Computed values

At the ωB97X-D3(BJ) level, the gas-phase ligand exchange NiCl2 + Si(CH3)3(N(CH3)2) → Ni(N(CH3)2)Cl + SiCl(CH3)3 shows a length of the new nickel–nitrogen bond in the first reaction product of 1.77 Å, a Ni–N Mayer bond order in the first product (new bond) of 1.07, a q_Ni (Hirshfeld, product 1) of 0.34 e, a length of the newly formed Si–Cl bond in the second product of 2.08 Å, a Mayer bond order of the new Si-Cl bond in the second product of 1.09 and a Si Hirshfeld charge (product 2) of 0.39 e.